Computed values

DFT (r2SCAN) gives the FeRh2S4(111) surface (space group Fd-3m, cubic) (Rh-terminated, with Fe beneath and, on the other side, Fe-terminated, with 3 S beneath) a mean E_surf of 1.00 J/m² and a mean direction-averaged surface stress (tensile positive) of -0.1 N/m.